Simulation summary

Compound & Space group & Method & Remark & Result \\
\hline
Mn2FeAl3 & P4/mmm & DFT-PBEsol & - & elastic constant C13 135.3 GPa; elastic constant C33 209.3 GPa; elastic constant C44 140.4 GPa; largest spin moment on one atom 2.028 μB; Poisson's ratio (Hill average) 0.255; longitudinal speed of sound in a polycrystal 7.243 km/s \\
Zr$_2$GaC & R3m & DFT-PBEsol & - & elastic constant C13 68.26 GPa; elastic constant C33 237.2 GPa; elastic constant C44 76.70 GPa; Poisson's ratio (Hill average) 0.233; longitudinal speed of sound in a polycrystal 6.157 km/s; transverse speed of sound in a polycrystal 3.634 km/s \\
Ta$_3$Mo$_2$Fe & P4/mmm & DFT (r2SCAN) & - & elastic constant C13 146.8 GPa; elastic constant C33 396.1 GPa; elastic constant C44 63.09 GPa; largest spin moment on one atom 1.793 μB; Poisson's ratio (Hill average) 0.338; longitudinal speed of sound in a polycrystal 4.930 km/s \\
Na4AgI5 & R-3m & DFT-PBEsol & - & elastic constant C13 15.27 GPa; elastic constant C33 30.01 GPa; elastic constant C44 12.06 GPa; Poisson's ratio (Hill average) 0.303; longitudinal speed of sound in a polycrystal 2.746 km/s; transverse speed of sound in a polycrystal 1.458 km/s \\
Mn$_2$ZnO$_6$ & P$\bar{3}$1m & DFT (r2SCAN) & - & elastic constant C13 113.0 GPa; elastic constant C33 194.6 GPa; elastic constant C44 45.74 GPa; largest spin moment on one atom 2.354 μB; Poisson's ratio (Hill average) 0.334; longitudinal speed of sound in a polycrystal 6.874 km/s \\
Mg$_2$Co$_2$Ge & P4/mbm & DFT-PBEsol & - & elastic constant C13 52.16 GPa; elastic constant C33 166.4 GPa; elastic constant C44 53.22 GPa; largest spin moment on one atom 0.116 μB; Poisson's ratio (Hill average) 0.291 \\
Cs$_2$NiBrCl$_5$ & I4mm & DFT (LDA) & - & elastic constant C13 14.77 GPa; elastic constant C33 23.72 GPa; elastic constant C44 11.46 GPa; median energy of the optical transitions 3.517 eV; Poisson's ratio (Hill average) 0.292 \\
Nb$_7$Fe$_6$ μ phase & - & DFT-PBEsol & - & elastic constant C13 154.4 GPa; elastic constant C33 262.5 GPa; elastic constant C44 62.25 GPa; largest spin moment on one atom 1.159 μB; Poisson's ratio (Hill average) 0.344; longitudinal speed of sound in a polycrystal 5.880 km/s \\
Ni$_4$Co$_8$PdPt$_3$ & P3m1 & DFT-PBEsol & - & elastic constant C13 141.8 GPa; elastic constant C33 413.7 GPa; elastic constant C44 81.29 GPa; largest spin moment on one atom 1.797 μB; energy of mixing from NiCo2Pd and NiCo2Pt in the P3m1 structure -2.226 meV/atom; Poisson's ratio (Hill average) 0.305 \\
TaGa$_2$Al & I4/mmm & DFT-PBEsol & - & elastic constant C13 68.82 GPa; elastic constant C33 272.2 GPa; elastic constant C44 90.84 GPa; Poisson's ratio (Hill average) 0.217; longitudinal speed of sound in a polycrystal 5.335 km/s; transverse speed of sound in a polycrystal 3.206 km/s \\
Hf$_5$Mn$_4$Fe & P4/mmm & DFT-PBEsol & - & elastic constant C13 102.1 GPa; elastic constant C33 305.6 GPa; elastic constant C44 57.24 GPa; largest spin moment on one atom 0.933 μB; Poisson's ratio (Hill average) 0.314; longitudinal speed of sound in a polycrystal 4.574 km/s \\
Nb$_2$Mn$_3$Ge & R$\bar{3}$m & hybrid DFT (HSE06) & doubtful: the cell isn't fully relaxed & elastic constant C13 85.88 GPa; elastic constant C33 246.1 GPa; elastic constant C44 85.94 GPa; largest spin moment on one atom 4.052 μB; Poisson's ratio (Hill average) 0.245 \\
Mg$_2$AuGaSe$_4$ & I$\bar{4}$2m & DFT-PBEsol & - & elastic constant C13 48.63 GPa; elastic constant C33 67.43 GPa; elastic constant C44 19.69 GPa; Poisson's ratio (Hill average) 0.372; longitudinal speed of sound in a polycrystal 3.866 km/s; transverse speed of sound in a polycrystal 1.746 km/s \\
Sc$_3$InS$_6$ & R3 & DFT-PBEsol & - & elastic constant C13 63.89 GPa; elastic constant C33 123.8 GPa; elastic constant C44 33.90 GPa; Poisson's ratio (Hill average) 0.338 \\
SrZrPd$_2$ & P4/mmm & DFT-PBEsol & - & elastic constant C13 49.02 GPa; elastic constant C33 132.9 GPa; elastic constant C44 24.34 GPa; Poisson's ratio (Hill average) 0.329; longitudinal speed of sound in a polycrystal 4.012 km/s; transverse speed of sound in a polycrystal 2.024 km/s \\
CoAg$_2$Cu$_3$ & P$\bar{3}$m1 & DFT-PBEsol & - & elastic constant C13 96.34 GPa; elastic constant C33 248.1 GPa; elastic constant C44 43.15 GPa; largest spin moment on one atom 1.641 μB; Poisson's ratio (Hill average) 0.343; longitudinal speed of sound in a polycrystal 4.791 km/s \\
La$_2$YNi & P4mm & DFT-PBEsol & - & elastic constant C13 27.80 GPa; elastic constant C33 39.37 GPa; elastic constant C44 18.25 GPa; Poisson's ratio (Hill average) 0.303; longitudinal speed of sound in a polycrystal 3.070 km/s; transverse speed of sound in a polycrystal 1.632 km/s \\
CoPd$_4$Al$_5$ & P4/mmm & DFT (r2SCAN) & - & elastic constant C13 144.3 GPa; elastic constant C33 225.2 GPa; elastic constant C44 98.42 GPa; largest spin moment on one atom 1.001 μB; Poisson's ratio (Hill average) 0.319; longitudinal speed of sound in a polycrystal 5.944 km/s \\
WNi$_2$ & P6/mmm & BEEF-vdW & - & elastic constant C13 121.5 GPa; elastic constant C33 519.1 GPa; elastic constant C44 62.49 GPa; Poisson's ratio (Hill average) 0.325; longitudinal speed of sound in a polycrystal 5.292 km/s; transverse speed of sound in a polycrystal 2.696 km/s \\
Sr$_2$SbBr & R$\bar{3}$m & DFT-PBEsol & - & elastic constant C13 16.95 GPa; elastic constant C33 29.09 GPa; elastic constant C44 16.20 GPa; Poisson's ratio (Hill average) 0.259; longitudinal speed of sound in a polycrystal 3.156 km/s; transverse speed of sound in a polycrystal 1.800 km/s \\
MnFeCoPt & P4mm & DFT-PBEsol & - & elastic constant C13 172.3 GPa; elastic constant C33 264.4 GPa; elastic constant C44 143.3 GPa; largest spin moment on one atom 2.867 μB; Poisson's ratio (Hill average) 0.285 \\
PdNi$_4$Cu$_4$ & I4/mmm & DFT-PBEsol & - & elastic constant C13 168.7 GPa; elastic constant C33 251.9 GPa; elastic constant C44 111.7 GPa; largest spin moment on one atom 0.310 μB; Poisson's ratio (Hill average) 0.333; longitudinal speed of sound in a polycrystal 5.494 km/s \\
Ni$_4$Co$_8$Pd$_3$Pt & P3m1 & DFT-PBEsol & - & elastic constant C13 135.6 GPa; elastic constant C33 403.0 GPa; elastic constant C44 75.54 GPa; largest spin moment on one atom 1.802 μB; energy of mixing from NiCo2Pd and NiCo2Pt in the P3m1 structure -1.847 meV/atom; Poisson's ratio (Hill average) 0.311 \\
L10 TaIr & - & DFT-PBEsol & - & elastic constant C13 220.5 GPa; elastic constant C33 502.1 GPa; elastic constant C44 150.6 GPa; Poisson's ratio (Hill average) 0.322; longitudinal speed of sound in a polycrystal 4.821 km/s; transverse speed of sound in a polycrystal 2.472 km/s \\
CrTiZrN3 & I4mm & DFT-PBEsol & - & elastic constant C13 116.8 GPa; elastic constant C33 525.8 GPa; elastic constant C44 114.7 GPa; largest spin moment on one atom 2.079 μB; Poisson's ratio (Hill average) 0.250; longitudinal speed of sound in a polycrystal 8.440 km/s \\
HfPt$_2$Cu & I4/mmm & DFT-PBEsol & - & elastic constant C13 180.6 GPa; elastic constant C33 331.3 GPa; elastic constant C44 105.3 GPa; Poisson's ratio (Hill average) 0.327; longitudinal speed of sound in a polycrystal 4.434 km/s; transverse speed of sound in a polycrystal 2.248 km/s \\
GdNiO$_3$ & R$\bar{3}$c & DFT (r2SCAN) & - & elastic constant C13 131.7 GPa; elastic constant C33 297.4 GPa; elastic constant C44 94.09 GPa; largest spin moment on one atom 6.925 μB; Poisson's ratio (Hill average) 0.320 \\
ordered Mg$_{0.5}$Hg$_{0.5}$Te & P3m1 & DFT-PBEsol & - & elastic constant C13 26.29 GPa; elastic constant C33 62.73 GPa; elastic constant C44 9.84 GPa; Poisson's ratio (Hill average) 0.359; longitudinal speed of sound in a polycrystal 3.060 km/s; transverse speed of sound in a polycrystal 1.435 km/s \\
HfZr$_2$S$_3$Se$_3$ & R3 & rVV10 & - & elastic constant C13 11.44 GPa; elastic constant C33 42.90 GPa; elastic constant C44 10.28 GPa; Poisson's ratio (Hill average) 0.241 \\
CaZnSbH & R-3m & DFT-PBEsol & - & elastic constant C13 21.54 GPa; elastic constant C33 87.62 GPa; elastic constant C44 31.48 GPa; Poisson's ratio (Hill average) 0.226; longitudinal speed of sound in a polycrystal 4.427 km/s; transverse speed of sound in a polycrystal 2.634 km/s \\
PtCoGe & P3m1 & DFT (r2SCAN) & doubtful: it relaxed to a cell whose proportions differ from the given one's by over 8% & elastic constant C13 120.7 GPa; elastic constant C33 141.7 GPa; elastic constant C44 31.44 GPa; largest spin moment on one atom 1.703 μB; Poisson's ratio (Hill average) 0.381; longitudinal speed of sound in a polycrystal 4.003 km/s \\
RbGaSbH & P3m1 & DFT-PBEsol & - & elastic constant C13 13.39 GPa; elastic constant C33 29.88 GPa; elastic constant C44 15.51 GPa; Poisson's ratio (Hill average) 0.237; longitudinal speed of sound in a polycrystal 3.341 km/s; transverse speed of sound in a polycrystal 1.962 km/s \\